Formula, Space group, Theory, Bulk modulus [GPa]
tetragonal ClCs2F5NaSb, "I4mm, #107", PET-OMat-S+D3(BJ) (machine-learned potential), 29